Simulation summary

DFT (r2SCAN) gives ZrTiNb2N2 (space group Pm) a mean distance from the Nb site to its 3 nearest neighbours of 2.183 Å.

DFT (PBEsol) predicts that Zr2Nb2CN (space group P2/m) has a mean distance from the Nb site to its 3 nearest neighbours of 2.176 Å.

r2SCAN+D3(BJ) gives NbZrS2Te2 (space group Cm) a mean distance from the Nb site to its 3 nearest neighbours of 2.484 Å.